Computed values

Task: estimate the PBEsol + Boltzmann transport with a constant mean free path result for AuCu3-type LaPd$_{3}$ (r2SCAN structure) (remark: the same calculation in r2SCAN missed its lab check).
Answer: ordinary low-field Hall coefficient R$_{H}$ at 295 K (negative for electrons) 1.20 ×10⁻¹⁰ m³/C

Q: What does HSE06 give for interstitial O in a stack of amorphous SiO$_{2}$ between Mo(110) electrodes with 1.8 more O per nm² (7.3 Å from the electrode's outer plane at interface 1, in the amorphous SiO2, 8.9×10¹³ per cm²) (remark: one site in one model; includes another atom's leaving its site; only metastable here; includes a wider rearrangement of the stack; a lone defect's would differ; only one void was searched; not checked against measurements)?
A: The formation energy with the electron reservoir at the electrode Fermi level and O$_{2}$ molecules as the atomic reservoir is 0.43 eV.

Task: estimate the harmonic transition-state theory on RPBE//rev-vdW-DF2 result for the reaction Ru(acac)2(CO)2* → Ru(acac)2(CO)* + CO* on Ru/Si-terminated CsCl-type RuSi(110) (acac: acetylacetonate).
Answer: log10 of the reverse rate constant in s⁻¹ at 300 °C, per site at unit coverages -3.0 and log10 of the fraction of gas-phase collisions with the surface that lead to reaction at 300 °C -26.4

Q: What does binary-encounter-Bethe (BEB) theory on Hartree-Fock orbitals with an ωB97M-V threshold give for gaseous TaF5(py) (name: pentafluoro(pyridine)tantalum) (remark: not checked against measurements; Hartree-Fock's electronic state may differ from DFT's)?
A: The total EI cross section (12 eV) is 0.153 Å², the total EI cross section (15 eV) is 0.800 Å², the total EI cross section (20 eV) is 2.98 Å², the total EI cross section (30 eV) is 8.66 Å², the total EI cross section (50 eV) is 14.7 Å² and the total EI cross section (70 eV) is 17.1 Å².

Task: estimate the r2SCAN+rVV10 result for vacancy-compensated La-doped Hf$_{0.5}$Zr$_{0.5}$O$_{2}$ in the antipolar Pbca structure, 6.25% La on cation sites, 1.56% V_O on O sites (stress-free, one quasi-random Hf15Zr15La2O63 cell).
Answer: average Bader charge per La atom 2.14 e, average Bader charge per Hf atom 2.73 e, average Bader charge per Zr atom 2.68 e and average Bader charge per O atom -1.36 e

Task: estimate the HSE06-D3(BJ)//r2SCAN+rVV10 result for the reaction Ga(CH3)3(g) → Ga(CH3)2* + CH3* (dissociative adsorption) at two neighbouring top atoms (bare Si and bare Si) on H-terminated Si(111) except at the reaction site (1.15 nm² cell) (remark: not checked against measurements).
Answer: adsorption energy of the reactant before it reacts (negative values mean binding) -0.58 eV and reaction energy with the separated reactants as the zero of energy, to the product -3.20 eV

Q: What does r2SCAN+rVV10 give for a short-circuited Mo(110)/Hf$_{0.5}$Zr$_{0.5}$O$_{2}$(001)/Mo(110) capacitor with a polar Pca2_1 film (8 cation planes thick, ordered alloy, bcc Mo strained to fit the film, abrupt single-domain model, polarization counted from cubic fluorite, with Ti in place of all the outermost cations at its top interface, polarized away from the top interface) (remark: not checked against measurements)?
A: The change in conduction band offset at the top electrode relative to the stoichiometric interface is -0.35 eV.

Task: estimate the B2GP-PLYP-D3(BJ)//ωB97X-D3(BJ) result for the gas-phase dissociation BHMeCl → BHCl + CH3 (remark: not checked against measurements).
Answer: bond dissociation energy (BDE) at 0 K 4.42 eV

Task: estimate the ωB97M-V//r2SCAN+rVV10 result for the reaction O-H* + O-SiH2(NHtBu)* → (O)2SiH2* + tBuNH2 (later ligand exchange; following O-H* + SiH2(NHtBu)2 → O-SiH2(NHtBu)* + tBuNH2; the grafted Si is bonded to one O of the surface) on amorphous InGaZnO4 with 6.9 OH per nm² (1.16 nm² cell) (remark: r2SCAN+rVV10 missed its lab check on barriers; may be largely strain; one patch of a glass that a learned potential made; other bonds change too; the saddle covers only part of the step).
Answer: overall energy barrier including desorption (largest rise from any state to a later one) 1.30 eV

Task: estimate the r2SCAN+rVV10 result for As_In defect in a free-standing InSe monolayer.
Answer: q at E$_{F}$ = E$_{VBM}$ + E$_{g}$/2 0.00 e

Q: What does BEEF-vdW on rescaled rev-vdW-DF2 geometries give for a single O-for-Ni substitution 1.4 Å under the terminating Al plane of NiAl(100) (O relaxes off the site) (remark: the same calculation in rev-vdW-DF2 missed its lab check on pure metals)?
A: The energy of the impurity at this site relative to the same kind of site 4.3 Å deep (negative means more stable here) is -2.26 eV.

Task: estimate the rev-vdW-DF2//r2SCAN+rVV10 result for the reaction N (adatom) + Ge (top layer) → N (top layer) + Ge (adatom) (an adatom's exchange into the top layer) on clean Si(001)-(2×1) with its surface layer replaced by Ge (2.36 nm² cell) (remark: not checked against measurements).
Answer: reaction energy ΔE -0.86 eV and reaction energy into the product at the optimal site identified -0.99 eV

Task: estimate the harmonic transition-state theory on r2SCAN+rVV10//rev-vdW-DF2 result for the formation of CF$_{2}$C(O)CHC(CF$_{3}$)O* and F* from an adsorbed hfac ligand on the Ru(0001) facet (hfac: hexafluoroacetylacetonate) (remark: the same calculation in rev-vdW-DF2 missed its lab check on barriers).
Answer: log10 of the rate constant of the forward reaction in s⁻¹ at 200 °C 5.2, log10 of the rate constant of the forward reaction in s⁻¹ at 300 °C 6.6, log10 of the rate constant of the forward reaction in s⁻¹ at 400 °C 7.6 and log10 of the reverse rate constant in s⁻¹ at 300 °C, per site at unit coverages 0.7

Task: estimate the r2SCAN+rVV10 result for the reaction Ba(acac)* + F* + Sn(acac)2(g) → Ba(acac)2* + SnF(acac)(g) at a top Ba atom (originally bonded to 7 F) on BaF$_{2}$ surface with (111) orientation (1.48 nm² cell) (remark: not checked against measurements).
Answer: reaction energy ΔE for taking up the ligand -0.09 eV

Task: estimate the ωB97M-V//ωB97X-D3(BJ) result for the gas-phase reaction CH$_{3}$CHF⁻ → CH$_{3}$CH⁻ + F (parent molecule: 1-fluoroethyl radical) (remark: not checked against measurements).
Answer: 0 K dissociation energy 4.97 eV

Task: estimate the ωB97X-D3(BJ) result for gaseous FSO3H⁺ (doublet, cation of: fluorosulfonic acid).
Answer: sulfur–fluorine distance 1.489 Å, r$_{min}$(S–O bond) 1.444 Å, longest bonded S–O distance 1.507 Å and bond length r(O-H) 0.983 Å

Q: What does r2SCAN on r2SCAN+rVV10 geometries give for a surface Ta atom (bonded to 10 Ta, and to 2 C and Ru of the adsorbate; 0.1 Å above the adsorbate-free surface's top heavy atom) beside the adsorbed product of the step Ru(dmbd)(CO)3 → Ru(dmbd)(CO)2* + CO* (dmbd = 2,3-dimethylbutadiene) on adsorbate-free Ta (110) facet (coverage 0.81 per nm²) (remark: the product may have lower forms)?
A: The ground-state Bader charge of Ta is 0.83 e and the net Bader charge of the core-ionized tantalum atom, core-hole charge included is 0.09 e.

Q: What does r2SCAN+rVV10 give for the band of the O-H stretch of hydrogen-bonded OH bonded to two Al and Hf (2 modes per cell) at the reacting site before the step O-HfCl3* + H2O → O-HfCl2(OH)* + HCl (earlier: HfCl4 binds at O-H and loses Cl as HCl) on hydroxyl-covered (0001) face of alpha-Al$_{2}$O$_{3}$ with 15.3 bridged OH groups/nm² (1.4 nm² cell) (remark: such values missed their lab check in r2SCAN+rVV10)?
A: The harmonic band position averaged over modes with intensities as weights is 3385 1/cm and the ω$_{harm}$ (D in place of H) is 2465 1/cm.

Task: estimate the PBEsol result for the band of the O-H stretch of OH bonded to Hf and Si (one mode per cell) at the reacting site after the step Hf-O-H* + SiCl4 → Hf-O-SiCl3* + HCl (earlier: HfCl4 binds at O-H and loses Cl as HCl, then H2O replaces the grafted group's Cl with OH, releasing HCl (three times)) on low-cristobalite SiO$_{2}$(101) (single-silanol coverage: 4.9 nm⁻²) (1.6 nm² cell) (remark: the product may have lower forms).
Answer: mean length of the bonds involved in the stretch 0.982 Å

Q: What does LAK on r2SCAN geometries give for an O atom (bonded to 3 In; 3.46 Å from the defect) at an O vacancy holding one H (charge +1; as H on metal; the missing O was bonded to 3 In and 1 Zn; nearest metals In at 2.1 Å, In at 2.2 Å, Zn at 2.4 Å, In at 2.8 Å and In at 3.4 Å) in a-InGaZnO (In:Ga:Zn = 10:1:1) (remark: such values missed their lab check; a learned potential made the glass; the sign means little, as η is near 1)?
A: The ¹⁷O C_Q is -2.29 MHz.

Q: What does ωB97X-D3(BJ) give for the transition state of the gas-phase oxidative addition Rh(Me-amd)(CO) + NH3 → RhH(Me-amd)(NH2)(CO) (singlet path; Me-amd: N,N'-dimethylacetamidinate)?
A: The N-H distance (breaking bond) is 1.65 Å, the Mayer bond order (MBO) of the N–H bond being broken is 0.36, the interatomic distance R(Rh-N) of the incipient bond is 2.02 Å, the Mayer bond order (MBO) of the Rh–N bond being formed is 0.66, the interatomic distance R(Rh-H) of the incipient bond is 1.54 Å and the Mayer bond order (MBO) of the Rh–H bond being formed is 0.71.

Task: estimate the HSE06 on r2SCAN geometries result for an In atom (bonded to 5 O; 2.73 Å from the defect) at interstitial H (charge +1; as a hydroxyl; nearest metals In at 2.5 Å, In at 2.7 Å, In at 2.7 Å, Zn at 2.8 Å and Zn at 2.9 Å) in indium zinc oxide (amorphous, 1 In per 1 Zn) (remark: such values missed their lab check, which had only other elements; a learned potential made the glass; includes a lasting rearrangement of the glass; the sign means little, as η is near 1).
Answer: C_Q (e²qQ/h) of ¹¹⁵In -227 MHz

Task: estimate the r2SCAN+rVV10 result for Mo atom occupying the B lattice site of a freestanding h-BN single layer.
Answer: q at E$_{F}$ = E$_{VBM}$ + E$_{g}$/2 0.00 e

Q: What does rev-vdW-DF2//r2SCAN+rVV10 give for the reaction Ru(tmm)(CO)3 → Ru(tmm)(CO)2* + CO (Ru(tmm)(CO)3 = tricarbonyl(trimethylenemethane)ruthenium) at a full inhibitor layer of bis(dimethylamino)dimethylsilane (bound by SiMe2(NMe2)2 + H* → SiC4H12N* + C2H7N; 1.4 per nm²), less one molecule per cell, on Cu2O(100) with 5.6 bridging OH per nm² (a model of copper's native oxide) (1.43 nm² cell) (remark: not checked against measurements)?
A: The ΔE, separated reactants → adsorbed products is 0.30 eV and the energy of the separated products relative to the separated reactants is 0.66 eV.

Q: What does B2GP-PLYP-D3(BJ)//ωB97X-D3(BJ) give for the gas-phase dissociative electron attachment e⁻ + SnH3(iPr) → SnH3 + iPr⁻ (remark: not checked against measurements)?
A: The thermodynamic energy threshold E$_{thr}$ at 0 K is 2.93 eV.

Q: What does optB88-vdW//rev-vdW-DF2 give for an adlayer of Cp on N/Ti-terminated TiN(100) (1.34 nm² cell) (remark: not checked against measurements)?
A: The average formation energy per adsorbed species at 0.7 per square nanometre, relative to CH$_{4}$ and H$_{2}$ in the gas phase is 4.63 eV, the average formation energy per adsorbed species at 1.5 per square nanometre, relative to CH$_{4}$ and H$_{2}$ in the gas phase is 4.61 eV, the average formation energy per adsorbed species at 2.2 per square nanometre, relative to CH$_{4}$ and H$_{2}$ in the gas phase is 4.58 eV, the average formation energy per adsorbed species at 3.0 per square nanometre, relative to CH$_{4}$ and H$_{2}$ in the gas phase is 4.67 eV, the average formation energy per adsorbed species at 3.7 per square nanometre, relative to CH$_{4}$ and H$_{2}$ in the gas phase is 5.13 eV and the average formation energy per adsorbed species at 4.5 per square nanometre, relative to CH$_{4}$ and H$_{2}$ in the gas phase is 5.52 eV.

Q: What does HSE06 give for an oxygen–magnesium defect pair ($\mathrm{O_{N}}$–$\mathrm{Mg_{Ga}}$) in wurtzite gallium(III) nitride (space group P6$_{3}$mc, no. 186) (in its lowest form at each charge) (remark: not checked against measurements)?
A: The relaxation volume in charge state 0 is 2.4 Å³, the formation energy sensitivity to equibiaxial tensile strain in the (001) plane for the defect with charge 0, ∂E$_{form}$/∂ε is -59 meV/%, the strain derivative of the defect formation energy for uniaxial stress along [100] (tensile strain positive), charge state 0, minimum over defect orientations is -21 meV/% and the maximum ∂E$_{form}$/∂ε over orientations, uniaxial tension along [100] with lateral relaxation, charge state 0 is -19 meV/%.

Task: estimate the r²SCAN result for Pt on Si's site in beta-Si3N4 (space group P63/m) (net spin 1 μB at charge -1 and 0 μB at charge -2) (remark: the spin is unsure; such values missed their lab check).
Answer: E(q = -1, R$_{eq}$ of q = -2) − E(q = -1, R$_{eq}$ of q = -1) 0.96 eV, Huang-Rhys parameter for charge state -1, from the relaxed geometry of charge state -2 34, 1D effective phonon energy ħΩ, charge -1, -1/-2 CCD 23 meV, E(q = -2, R$_{eq}$ of q = -1) − E(q = -2, R$_{eq}$ of q = -2) 0.81 eV, Huang-Rhys parameter for charge state -2, from the relaxed geometry of charge state -1 30 and 1D effective phonon energy ħΩ, charge -2, -1/-2 CCD 21 meV

Task: estimate the optB88-vdW//rev-vdW-DF2 result for the reaction TiBr* + H* → Ti* + HBr* on Al-terminated γ-TiAl(110) (remark: the same calculation in rev-vdW-DF2 missed its lab check; only an estimate, as no saddle converged).
Answer: reaction barrier referenced to the separately adsorbed reactants 2.61 eV

Task: estimate the HISS result for N on O's site in amorphous In-Ga-Zn oxide (In:Ga:Zn = 5:1:3) (at an O site originally bonded to Zn at 1.91 Å, Zn at 1.98 Å, In at 2.16 Å, In at 2.23 Å) (remark: a learned potential made the glass; not checked against measurements, and a related check on crystals missed; a single hole may be bound too weakly; one site in one model).
Answer: E$_{c}$ − ε(+/0) 0.82 eV, E$_{c}$ − ε(0/-) 1.68 eV, ε(+/0) − E$_{v}$ 2.14 eV and ε(0/-) − E$_{v}$ 1.28 eV

Task: estimate the LDA result for LaAlO$_{3}$ perovskite (stress-free, space group Imma, pseudocubic axes a ≤ b ≤ c) (remark: this method missed its lab check).
Answer: a 3.740 Å, b-axis length 3.753 Å, length of lattice vector c 3.753 Å and volume per formula unit 52.67 Å³

Task: estimate the r²SCAN result for a fluorine–vacancy defect pair ($\mathrm{F_{i}}$–$\mathrm{V_{Ge}}$) in zinc-blende Si$_{0.5}$Ge$_{0.5}$ (an ordered alloy, net spin 0 μB at charge +1 and 1 μB at charge 0) (remark: the same atoms are lower as another defect; one charge is never the lowest (negative U); one charge would lose its carrier to a band; such values missed their lab check).
Answer: PL FWHM (0 K, electron capture, initial charge +1) 0.09 eV